First-principles data

formula	symmetry	functional	size of the longitudinal piezoelectric coefficient d along c [pC/N]
MgGa$_2$ZrN$_4$	R3m	PBEsol, for one domain at 0 K	1.2